First-principles data

When the etch step F2(g) → F (on a further Si) + F (on its neighbour Si and a further Si), with the surface's Si-Si parted (the first reaction of F2 near the Ge-Si back bond of (*Si)2GeF2; once the site has reacted with 1 F2; Ge in place of the reacting Si atom) on F-terminated Si(100)-(2×1), one F per dimer atom (simulation cell with a 1.18 nm² cross-section parallel to the surface) is calculated with RPBE//r²SCAN+rVV10 (remark: r2SCAN+rVV10 missed its lab check on barriers; another bond may react more easily; the saddle may be that of another motion), the barrier height measured from the adsorbed state is 0.06 eV, the saddle-point energy relative to the separated reactants is 0.28 eV, the reverse reaction barrier is 4.85 eV and the largest cumulative energy rise between any state and a later one on the reaction pathway is 0.28 eV.

We ran RPBE//r²SCAN+rVV10 on the reaction O-H* + AlHMe2 → O-AlMe2* + H2 (first ligand exchange) on hydroxylated α-cristobalite SiO$_{2}$(101) (single silanols, 4.9 OH/nm²) (calculated in a cell of 1.63 square nanometers) (remark: r2SCAN+rVV10 missed its lab check on barriers) and found that its intrinsic activation energy (adsorbed state to transition state) is 0.58 eV, its saddle-point energy relative to the reactant asymptote is -0.02 eV and its back-reaction barrier from the surface-bound products is 1.45 eV.